Li3PaPu2Te6 in C2/m by r2SCAN+rVV10 -> magnetic moment 1.0 μB/atom
K3PbPu3Se8 in R-3m by r2SCAN+rVV10 -> magnetic moment 0.9 μB/atom
Tl2CuHgBr6 in C2/m by r2SCAN+U+rVV10 -> magnetic moment 0.0 μB/atom
AuRu(PO4)2 in P-1 by DFT (r2SCAN) -> magnetic moment 0.0 μB/atom
C2H12F6N2O6P2U2 in P-1 by r2SCAN+rVV10 -> magnetic moment 0.1 μB/atom
Ba2YFe3O8 in P4/mmm by r2SCAN+U -> magnetic moment 0.0 μB/atom
RbCaRuCl6 in P312 by r2SCAN+rVV10 -> magnetic moment 0.0 μB/atom
Rb2NpBr4Cl2 in C2/m by r2SCAN+rVV10 -> magnetic moment 0.3 μB/atom
SrCuHgF6 in C2 by DFT (r2SCAN) -> magnetic moment 0.1 μB/atom
CaGdCuS3 in Cmcm by DFT (r2SCAN) -> magnetic moment 0.0 μB/atom
Ce3Th2O9 in Cm by r2SCAN+U -> magnetic moment 0.1 μB/atom
Sc2Fe3Si5 in Ibam by DFT (r2SCAN) -> magnetic moment 0.0 μB/atom